Hf4TiC2N3 [R3m], +1.5% [0001] uniaxial strain
functional: r²SCAN
DOS within ~0.2 eV of E_F: 0.251 states/eV per atom
ΔE vs. the undeformed cell: 3.666 meV atom⁻¹
longitudinal stress in uniaxial tension (+) or compression (−): 6.647 GPa

SiGe7 [P-43m], -2% biaxial strain parallel to (110)
functional: PBEsol
density: 5.083 g/cm^3
mean nearest-neighbour distance: 2.404 Å
minimum first-shell distance around Si: 2.385 Å
maximum distance from Si to its first-shell neighbors: 2.407 Å
out-of-plane strain ε_⊥ for the (110) orientation: 1.083 %

Pb4SSeTe2 [Pmm2], +0.8% biaxial strain parallel to (001)
functional: GFN1-xTB (tight binding)
atomic volume: 28 A^3/atom

Th2P2SeS [P21/m], under 4 GPa
functional: LDA
computed energy band gap: 0.0 eV